Calculated properties

Within PET-MAD-S 1.6 (machine-learned potential), Ag3LaSi2 in Cmmm (remark: without LO-TO splitting) is found to have a highest Γ-point phonon frequency of 253 1/cm.

Within BLYP, ordered MoS1.75Te0.25 in R3m is found to have an electronic density of states near the Fermi level (within about 0.4 eV) of 0.680 states/eV per atom.

Within DFT (PBEsol), ordered Cd0.5Zn0.5Te in Pmm2 ((001) biaxial strain, ε = +2%) is found to have an energy difference ΔE with respect to the unstrained lattice of 3.763 meV per atom and a direction-averaged in-plane stress σ_ip (positive for tension) of 0.957 GPa.

CaPr2S3 in P-3m1 was studied in PET-OMat-S (machine-learned potential), where its ΔH_f equals -2.06 eV/atom.